First-principles data

| formula | symmetry | functional | remark | direction-averaged hole mass mh (harmonic mean) [mₑ] |
|---|---|---|---|---|
| Ga3Al3PSb5 | P3m1, #156 | PBE | doubtful: the gap is so narrow that the bands may be inverted | 0.128 |